Computed values

| Formula | Symmetry | System | Theory | Ionization energy [eV] |
|---|---|---|---|---|
| (01-12)-oriented As4 Cu6 S12 Zn3 surface | R3 | outermost layer CuS, subsurface CuS and Zn, from the bulk band edges | HSE06 | 5.5 |
| (001)-oriented O5 S1 Ti1 surface | Pnma | outermost layer O, subsurface Ti, from the bulk band edges | HSE06 | 7.8 |